According to PBEsol, Ti<sub>3</sub>Pt<sub>2</sub>Ni [P2<sub>1</sub>/m, #11] has an enthalpy of formation of -0.76 eV atom⁻¹.
According to HSE06+D3, CI<sub>3</sub>F<sub>3</sub>Si [C2/m, #12] (P = 4.5 GPa) has a unit cell dimension a of 11.85 Å, a lattice parameter b of 9.639 Å, a unit-cell parameter c of 6.369 Å, a ρ of 4.413 g cm⁻³, a mean nearest-neighbor separation of 1.806 Å and a shortest I–neighbor distance in the first coordination shell of 2.372 Å.
At the TASK level, BaMgAg<sub>2</sub>V<sub>2</sub>O<sub>8</sub> [P-3, #147] shows a hole effective mass (harmonic mean over directions) of 2.258 m₀.
According to PET-OMAD-S+D3(BJ) (machine-learned potential), C<sub>9</sub>H<sub>5</sub>N [P-1, #2] ((001) plane strained biaxially by -0.75%) has a strain energy per atom of 0.120 meV/atom and an average in-plane stress (tensile positive) of -0.155 GPa.
According to SevenNet-l3i5 (machine-learned potential), Sr5Pt2Sn [I4/mcm] has a G<sub>Hill</sub> of 12.89 GPa, a Young's modulus (Voigt–Reuss–Hill average) of 33.79 GPa, a C11 of 48.54 GPa, a C12 of 27.09 GPa, a C13 of 21.57 GPa and a C33 of 35.78 GPa.
In experiments on unstrained AgGaS2 (I-42d), the band gap is 2.73 eV. At the HSE06 level, AgGaS2 [P3m1] (+3% uniaxial strain along [11-20]) shows a calculated direct gap E<sub>g</sub>,dir of 1.815 eV, a hole effective mass (harmonic mean over directions) of 0.574 m₀, a strain energy per atom of 1.847 meV/atom and a uniaxial normal stress (compression negative) of 1.128 GPa.
According to r2SCAN, VW2Pd12 [I4/m] has a DOS within ~0.4 eV of E<sub>F</sub> of 0.741 states/eV per atom.
At the r2SCAN level, In2B2NAs3 [Amm2] shows a DOS within ~0.2 eV of E<sub>F</sub> of 0.398 states/eV per atom.
According to r2SCAN, chalcopyrite cadmium silicon phosphide (-0.8% uniaxial deformation along [110]) has an electron band mass of 0.34 m₀.
At the PET-OMat-S (machine-learned potential) level, Bi<sub>6</sub>WO<sub>12</sub> [R-3, #148] shows a bulk modulus of 74 GPa.
At the PET-MAD-S 1.6 (machine-learned potential) level, Ga<sub>2</sub>B<sub>3</sub>N<sub>5</sub> [Cm, #8] shows a bulk modulus of 289 GPa.
At the r2SCAN+rVV10 level, Ti<sub>3</sub>HfO [Pm-3m, #221] shows a V/N of 14.9 A^3/atom.
At the r2SCAN level, MgHgGe2P4 [I-4] (+1.2% uniaxial strain along [001]) shows a threshold energy for strong absorption (10 per micrometer) of 2.108 eV, a reflectance at 589 nm of 40.25 %, a 589 nm refractive index of 4.422, an extinction coefficient at 589 nm of 0.456, a 193 nm refractive index of 1.604 and an extinction coefficient at 193 nm of 2.334.
At the r2SCAN level, zinc-blende beryllium sulphide ((001) plane strained biaxially by -2%) shows a hole effective mass (harmonic mean over directions) of 0.467 m₀, a strain energy per atom of 6.846 meV/atom and an average in-plane stress (tensile positive) of -3.815 GPa.
At the OFR2 level, Hf<sub>5</sub>C<sub>4</sub>N [R-3m, #166] shows a DOS within ~0.2 eV of E<sub>F</sub> of 0.147 states/eV per atom.
At the HSE06 level, W<sub>3</sub>MoO<sub>12</sub> [I4mm, #107] (P = 12 GPa) (remark: doubtful) shows an electron band mass of 0.27 m₀.
According to r2SCAN-L, ScCu<sub>4</sub>Sn [F-43m, #216] has a DOS within ~0.2 eV of E<sub>F</sub> of 0.702 states/eV per atom.
According to PBEsol+DMFT, Sr<sub>3</sub>NiNb<sub>2</sub>O<sub>9</sub> (strontium nickel niobate) [P-3m1, #164] has a calculated bandgap of 2.69 eV.
According to r2SCAN+rVV10, Fe<sub>10</sub>CoPd [C2/m, #12] (+2% uniaxial deformation along [010]) has a DOS within ~0.4 eV of E<sub>F</sub> of 0.542 states/eV per atom, a spin polarization near E<sub>F</sub> of -52.82 % and a largest single-site spin moment (m<sub>max</sub>) of 3.030 Bohr magnetons.
According to HSE06, IrCoSi [P4/nmm, #129] (remark: doubtful: it includes the strain energy of another functional's geometry) has an enthalpy of formation of -0.28 eV atom⁻¹.
At the r2SCAN level, Cd2HgZnSeTe3 [Pmm2] shows an electron band mass of 0.07 m₀.
At the BEEF-vdW level, Co4PdNi [Cm] shows a DOS within ~0.2 eV of E<sub>F</sub> of 1.056 states/eV per atom, a spin polarization near E<sub>F</sub> of -74.52 % and a largest single-site spin moment (m<sub>max</sub>) of 1.752 Bohr magnetons.
At the r2SCAN level, Ga<sub>4</sub>SiC<sub>4</sub> [P6<sub>3</sub>mc, #186] shows an enthalpy of formation of 0.30 eV atom⁻¹.
At the PET-OMat-S (machine-learned potential) level, Ta<sub>3</sub>Cr<sub>3</sub>Ge<sub>2</sub> [R32, #155] shows a V/N of 14.7 A^3/atom.
At the SevenNet-0 (machine-learned potential) level, Mn<sub>5</sub>Ir [Amm2, #38] (remark: doubtful: it relaxed to a cell whose proportions differ from the given one's by over 8%) shows a V/N of 11.6 A^3/atom.
According to rSCAN, TiWO<sub>5</sub> [Cm, #8] has a calculated direct gap E<sub>g</sub>,dir of 1.972 eV.
At the GW (G0W0@r2SCAN) level, Na<sub>6</sub>Si<sub>2</sub>O<sub>7</sub> (sodium pyrosilicate) [P2/c, #13] ((001) plane strained biaxially by +2%) shows a calculated bandgap of 6.08 eV.
At the r2SCAN level, La<sub>2</sub>Pt<sub>3</sub>Zn<sub>3</sub> [Amm2, #38] shows a DOS within ~0.2 eV of E<sub>F</sub> of 0.523 states/eV per atom.
According to PBEsol, Mn2PdNiSb2 [R3m] (+2% biaxial strain in the (0001) plane) has a V/N of 18.1 A^3/atom.
According to LDA, BaCo2Si [P63/mmc] (-3.6% biaxial strain in the (0001) plane, other dimensions held) (remark: doubtful) has a strain energy per atom of 42.28 meV/atom and an average in-plane stress (tensile positive) of -11.30 GPa.
At the PET-OMat-S (machine-learned potential) level, In5GaAs3Sb3 [Pmm2] (+1.5% biaxial strain in the (100) plane) shows a strain energy per atom of 3.682 meV/atom and an average in-plane stress (tensile positive) of 1.217 GPa.
At the PET-OMat-S (machine-learned potential) level, Ir<sub>7</sub>Pd<sub>2</sub> [P-62m, #189] shows an enthalpy of formation of 0.22 eV atom⁻¹.